Computed values

| formula | space group | system | method | remark | result |
|---|---|---|---|---|---|
| gas-phase dissociative electron attachment e⁻ + AsMe2(OSiMe3) → AsMe2⁻ + OSiMe3 | - | - | B2GP-PLYP-D3(BJ)//ωB97X-D3(BJ) | not checked against measurements | thermochemical threshold at 0 K 3.23 eV |
| P-for-Si substitution at the commensurate interface of tetragonal MoSi2(110) with two-layer graphene | - | solute on the most compressed Si site, 0.71 nm² per solute atom, 4:13 surface-cell match, 13.9° rotation, graphene strain 2.1% and 1.8% | r2SCAN+rVV10 | not checked against measurements; an idealized interface, with no sites tried inside the graphene | ΔE_seg from a substitutional site in bulk MoSi2 (negative = attractive) -0.20 eV |
| surface reaction SiH3N(CH3)2* → SiH2N(CH3)2* + H* on silicon-terminated CoSi2(111) precovered with 3.4 acac/nm² | - | 1.49 nm² cell, acac: acetylacetonate | harmonic transition-state theory on r2SCAN+rVV10//rev-vdW-DF2 | the same calculation in rev-vdW-DF2 missed its lab check on clean surfaces' barriers; the surface itself rearranges; the layer rearranges into a lower form than its reference; an adsorbed state may be short-lived; it may split as it lands; the layer has a lower arrangement that the search missed; counts from the reactant's rearranged layer; the top may be too high, as its layer is in a higher form than the reactant's; may be too fast, as any rise to the separated fragments isn't counted | log10 of the rate constant of the forward reaction in s⁻¹ at 200 °C -6.6; log10 of the rate constant of the forward reaction in s⁻¹ at 300 °C -3.9; log10 of the rate constant of the forward reaction in s⁻¹ at 400 °C -1.9 |
| rutile SnO2(110) bearing terminal and bridging OH at 4.7 and 4.7 nm⁻² respectively | - | C atom (in C4H10Ga; bonded to 2 H, C and Ga; one of 2 alike) of the adsorbed product of the step O-H* + GaEt3 → O-GaEt2* + C2H6, coverage 0.78 × 10¹⁴ cm⁻² | r2SCAN on r2SCAN+rVV10 geometries | the product may have lower forms | ground-state q_Bader(C) -0.32 e; QTAIM charge of C in the presence of the core hole, including the hole's charge -1.17 e; Bader electron gain ΔN of the adsorbate in response to core ionization (overestimates the transferred charge) 0.15; CLS_max − CLS_min for C 1s over like atoms (initial state) 0.11 eV |
| amorphous-phase Ga2O3 | - | O atom (bonded to 3 Ga at 1.88 to 1.94 Å) (the lower in coupling of 2 such), sample 7, generated by quenching, no defect introduced | HSE06 on r2SCAN geometries | such values missed their lab check; a learned potential made the glass | oxygen-17 quadrupolar coupling C_Q 6.16 MHz |
| clean GaAs(110) | - | reaction AsH2C(CH3)3(g) → AsHC(CH3)3* + H* (dissociative adsorption; AsHC(CH3)3 goes to the Ga atom and H to the As atom) at two top atoms that face each other across a trough (bare Ga and bare As), 1.35 nm² cell | rev-vdW-DF2//r2SCAN+rVV10 | not checked against measurements | adsorption energy before reaction, E(adsorbed) − E(separated) -0.80 eV; energy of reaction, from isolated reactants to product -0.39 eV |
| α-cristobalite SiO2(101) with 4.9 single silanols per nm² | - | reaction O-SnI3* + H2O → O-SnI2(OH)* + HI (co-reactant's ligand exchange; following O-H* + SnI4 → O-SnI3* + HI; the grafted Sn is bonded to one O of the surface), 1.63 nm² cell | rev-vdW-DF2//r2SCAN+rVV10 | r2SCAN+rVV10 missed its lab check on barriers; the saddle may be that of another motion | intrinsic activation energy (adsorbed state to transition state) 1.06 eV; transition-state energy relative to the separated reactants 0.36 eV; reverse barrier, transition-state energy minus that of an intermediate 0.22 eV; effective barrier with desorption included (largest climb from any state to a later one along the reaction path) 1.36 eV |
| the aqueous equilibrium [Ag(C2H3N3)(H2O)2]⁺ + C2H3N3 ⇌ [Ag(C2H3N3)2]⁺ + 2 H2O | - | ligand, in any protonation state: 1,2,4-triazole | PBE0-D3(BJ)/SMD//B3LYP-D4 with 12 explicit outer waters | the same calculation in ωB97M-V/SMD missed its lab check; the method's mean absolute error on like measurements is 3.3 log units | log K for binding at 25 °C 6.3 |
| H2 adsorbed on Si-terminated NiSi2(111) precovered with 13.0 Ni per nm² | - | 1.15 nm² surface supercell | rev-vdW-DF2 | - | nearest surface Ni distance from adsorbate H 1.64 Å; internal H-H bond length of the adsorbate 0.84 Å |
| SiHCl3 adsorbed on Si-terminated MnP-type RhSi(011) (axes b < a < c) precovered with 3.8 CH2CHCH2 per nm² | - | 1.58 nm² surface supercell | r2SCAN+rVV10//rev-vdW-DF2 | the same calculation in rev-vdW-DF2 missed its lab check on clean surfaces; the layer has a lower arrangement that the search missed | adsorption energy E_ads (negative = bound) -0.49 eV |
| amorphous In-Zn oxide (In:Zn = 1:1) | - | In atom (bonded to 5 O; 3.80 Å from the defect) at an O vacancy with one H 3.4 Å away (charge -1; as H on metal; the missing O was bonded to 3 In and 1 Zn; the metals nearest to the vacant site are Zn at 1.6 Å, In at 1.9 Å, In at 1.9 Å, In at 2.8 Å and In at 3.4 Å) | r2SCAN | not checked against measurements; a learned potential made the glass; it may ionize in a larger cell; metals trap two of the electrons, and in HSE06 such forms are almost never as stable as charge +1; without the cell's charged background, about 0.2 eV higher per unit of positive charge; with the core hole its sign may differ | In 1s binding energy shift in the initial-state approximation, relative to the In mean in the pristine film 0.39 eV; initial-state indium 1s core-electron binding energy minus that of the same atom without the defect 0.02 eV |
| Si0.5Ge0.5(100)-(2×1) with one Cl per dimer atom | - | etch step H(g) → H (on the site's own Ge), with the surface's Ge-Si and Ge-Cl parted, and Si-Cl formed (the first reaction of H• near the Ge-Si back bond of (*Si)GeCl3; once the site has reacted with 2 Cl2), initial bond lengths at one Ge site: Ge–Cl 2.17, 2.17, 2.17 Å, Ge–Si 2.52 Å, cell area 1.22 nm² | r2SCAN+rVV10 | this method missed its lab check on barriers; another bond may react more easily; includes the strain of a crowded layer; one random arrangement of the alloy; semilocal DFT tends to lower or remove radicals' barriers; the path was followed in a higher electronic state | barrier height measured from the adsorbed state 0.24 eV; transition-state energy relative to the separated reactants 0.18 eV; activation energy of the reverse reaction 1.85 eV; effective activation energy E_a,eff (largest uphill climb from any state to a later one) 0.24 eV |
| Ge(001)-(2×1) with all other surface sites capped by H | - | reaction SiHCl3(g) → SiHCl2* + Cl* (dissociative adsorption; SiHCl2 goes to the Ge atom and Cl to the Sn atom) at neighbouring atoms of two dimers in one row (bare Ge and bare Sn), surface cell area 2.56 nm² | HSE06-D3(BJ)//r2SCAN+rVV10 | not checked against measurements | adsorption energy before reaction, E(adsorbed) − E(separated) -0.69 eV; energy of reaction, from isolated reactants to product -1.89 eV |
| the aqueous cleavage of the In-O bond of In(OH)2(H2O)-OIn(OH)2(H2O) (a cluster model of In2O3) by acetic acid | - | 3 further explicit waters, etchant at 1 mol/L, a path on which the metal first binds the new group | ωB97M-V/SMD//B3LYP-D4 | this method missed its lab check; the metal has fewer neighbors than in many solids, so may react far more easily than its film; the metal may hold too few waters; ωB97M-V's barriers on metals are below measured ones; forms with a further bridge, which can be much lower, were left out | free energy of activation ΔG_act (25 °C, max. rise from reactants or any prior minimum) 37.8 kJ mol⁻¹; per-bond log10 TST rate (rate in s⁻¹) for 1 M etchant at T = 25 °C 6.2 |
| RuH2(PF3)4 adsorbed on Ru(0001) precovered with 10.1 H per nm² | - | 1.59 nm² cell | r2SCAN+rVV10//rev-vdW-DF2 | the same calculation in rev-vdW-DF2 missed its lab check on clean surfaces; an adsorbed state may be short-lived; it may split as it lands; the search may have missed a lower arrangement of the layer | adsorption energy E_ads (negative = bound) -0.74 eV |
| bare Pd(111) slab | - | surface Pd atom (bonded to 9 Pd, and to O of the adsorbate; 0.1 Å above the adsorbate-free surface's top heavy atom; one of 3 alike) beside intact adsorbed RuO4, coverage 0.95 × 10¹⁴ cm⁻² | PBEsol ΔSCF on r2SCAN+rVV10 geometries | its lab check passed, but had no case like this | Pd 3d5/2 core-level binding energy (CLBE, Fermi-level reference, aligned to one measured peak) 335.34 eV; Pd 3d5/2 chemical shift referenced to the substrate's own Pd 3d5/2 line 0.25 eV |
| bare AlN(10-10) | - | N atom (in H3N2; bonded to H and N, and to Al of the surface) of the adsorbed product of the step N2H4 → NHNH2* + H* (N2H4 dissociates at a bond to H), coverage 1.08 per nm² | HSE06 ΔSCF on r2SCAN+rVV10 geometries | not checked against measurements; the product may have lower forms | chemical shift ΔE_b of the nitrogen 1s binding energy relative to nitrogen bonded to 2 hydrogen atoms and to nitrogen in N2H4 vapour -2.40 eV |
| diamond cubic Si | Fd-3m | Au on Si's site next to Ga on Si's site, charge +1, spin 1/2, about Cs symmetry, nucleus: Si with 3 Si at 2.34 to 2.36 Å and 1 Au at 2.42 Å, with the most spin | PBEsol on HSE06 geometries | the isotropic part lacks core polarization | Fermi-contact hyperfine coupling a for silicon-29 -46.3 MHz; A_dip(²⁹Si) (A∥ = A_iso + 2A_dip) -20.9 MHz |
| a shorted capacitor of polar (Pca21) Hf0.5Zr0.5O2 (001) between W(110) electrodes | - | 8 cation planes thick, ordered alloy, bcc W strained to fit the film, abrupt single-domain model, polarization counted from cubic fluorite, with Nb in place of the metal of the electrode's first plane at its top interface, polarized toward the top interface | HSE06 band edges on the r2SCAN+rVV10 line-up | this method missed its lab check | electron injection barrier at the electrode from which the polarization points away 1.88 eV; electron Schottky barrier height with polarization pointing toward the interface 1.62 eV; hole Schottky barrier height with polarization pointing away from the interface 3.90 eV; hole barrier Φ_h at the interface with positive bound polarization charge 4.16 eV |
| reaction NH3* + O* → NH2* + OH* on Si-terminated ZrSi2(021) (axes c < a < b) | - | - | optB88-vdW//rev-vdW-DF2 | not checked against measurements | reaction energy relative to isolated adsorbed species, without coadsorbate interactions -0.38 eV |
| interstitial S atom beneath the Pt(111) surface | - | S in its lowest-energy position at depths up to 2.15 Å, 2.1 atoms nm⁻² | rev-vdW-DF2 | - | smallest of the three sulfur vibration frequencies in the rigid-lattice approximation 341 cm⁻¹; middle of the three vibrational frequencies of S (host atoms fixed) 344 cm⁻¹; wavenumber ν̃ of the highest of three localised sulfur vibrations in a static lattice 362 cm⁻¹ |
| amorphous In-Zn oxide (In:Zn = 1:5) | - | Zn atom (bonded to 4 O; 3.04 Å from the defect) at an O vacancy holding one H (charge +1; as H on metal; the missing O was bonded to 2 In and 1 Zn; nearest metals Zn at 2.0 Å, In at 2.1 Å, In at 2.5 Å, Zn at 2.8 Å and Zn at 3.2 Å) | LAK on r2SCAN geometries | such values missed their lab check; a learned potential made the glass | zinc-67 quadrupolar coupling C_Q 8.7 MHz |
| SiH3N(CH3)2* ⟶ N(CH3)2* + SiH3* on Ni/Si-terminated NiSi(111) with an Cl areal density of 6.9 atoms per nm² | - | 1.16 nm² surface supercell | harmonic transition-state theory on RPBE//rev-vdW-DF2 | the layer rearranges into a higher form than its reference, and a lower one may exist; only an estimate, as no saddle converged; may be too fast, as any rise to the separated fragments isn't counted | log10(s_r) at 300 °C, with s_r the reactive sticking coefficient without blocking by the layer -28.8 |
| Ag | Fm-3m | free-standing (111) slab, 1.19 nm thick,, 5-atomic-layer slab, ordered N adsorption on the top side at a coverage of 6.9 × 10¹⁴ atoms/cm² | r2SCAN | not checked against measurements; magnetic here, unlike the bulk, perhaps spuriously; the adsorbed layer is unstable against desorbing as molecules | E_ads per N atom (vs. ½ N2, negative = exothermic, ZPE excluded) 3.24 eV |
| fluorinated (-111) face of monoclinic-phase HfO2 carrying 18.3 fluorine atoms per square nanometer | - | S atom (in F3S, which has no bond to the surface; bonded to 3 F) of reacted SF4 (split into F3S (with no bond to the surface) and F (on Hf)), coverage 0.76 × 10¹⁴ cm⁻² | r2SCAN ΔSCF on r2SCAN+rVV10 geometries | its lab check passed, but had no case like this; the surface is metastable, as it has a lower form; other products may be lower; less sure, as electrons probably drifted into a level that the hole pulls down; functionals disagree widely | binding energy E_b of the sulfur 2p3/2 level with respect to the vacuum level of the surface without adsorbates (calibrated to one measured line) 178.08 eV |
| cubic Sc2O3 | Ia-3 | complex of a Sc-site vacancy and an interstitial H atom, charge 0, C1 symmetry, local vibrational mode: the 4th highest of 4, a bend or wag of H across its bond to O | r2SCAN | may lie within the host's longitudinal optical band | fraction of the mode's kinetic energy localized on the defect's H atom 0.59; modal KE fraction (O neighbour, 0.98 Å from defect H) 0.07; mode KE fraction on one nearby O 0.04; displacement angle θ relative to ⟨100⟩ (defect H) 24 deg |
| AlInP2 | P-4m2 | interstitial Mn atom, using elemental reference phases for the atomic chemical potentials | r2SCAN with HSE06 band edges | a lower state may be missing; not checked against measurements | energy of defect formation with the Fermi level at the gap centre 1.21 eV; q minimizing the formation energy E_f(q) at E_F = E_g/2 above the VBM 2 e |
| non-crystalline In-Ga oxide of metal composition In:Ga = 1:2 | - | O atom (bonded to 3 In; 3.01 Å from the defect) at an O vacancy holding one H (charge +1; as H on metal; the missing O was bonded to 3 Ga; nearest metals Ga at 1.6 Å, Ga at 2.8 Å, Ga at 2.9 Å, In at 3.1 Å and Ga at 3.5 Å) | HSE06 on r2SCAN geometries | such values missed their lab check; a learned potential made the glass | oxygen-17 quadrupolar coupling C_Q 5.96 MHz |
| NbN | P-6m2 | In migration by the vacancy mechanism, on N's site, paired with a vacancy of N | RPBE on r2SCAN geometries | the same calculation in r2SCAN missed its lab check | extrinsic diffusion activation energy (fixed vacancy concentration) 2.33 eV |
| corundum (Al2O3) | - | complex of Al-site Hf and an Al-site vacancy, lowest-energy configuration for each charge state | DD-r2SCAN | the supercell may bias an open shell's anisotropy; not checked against measurements | lowest principal elastic dipole moment at charge -1 and E_F = E_v (positive sign: defect expands the lattice) 15.6 eV; middle principal elastic dipole moment at charge -1, Fermi level at VBM (sign convention: positive expands the crystal) 21.8 eV; largest eigenvalue of the defect force-dipole tensor at charge -1, with the Fermi level at the valence band edge (positive when the defect expands the lattice) 30.2 eV |
| a-InGaZnO4 cooled at a rate of 3 × 10¹² K/s | - | In atom (bonded to 5 O; to 6 O without the defect; 3.98 Å from the defect) at an O vacancy with one H 4.4 Å away (charge +1; as H on metal; the missing O was bonded to 2 Ga and 1 Zn; the metals nearest to the vacant site are Ga at 1.8 Å, Ga at 2.0 Å, Zn at 2.7 Å, Zn at 2.9 Å and Zn at 3.2 Å) | LAK on r2SCAN geometries | such values missed their lab check, which had only other elements; a learned potential made the glass | C_Q(¹¹⁵In) -409 MHz |
| adsorbate-free Re(0001) surface | - | ordered monolayer of the thiol C12H26S (R-SH → RS* + ½ H2, R = dodecyl), 4.36 molecules per square nanometre, with 2 in the computational cell | r2SCAN+rVV10 on rev-vdW-DF2 geometries | this kind of calculation missed its lab check; such changes were mostly too negative | coating-induced work function change -1.71 eV |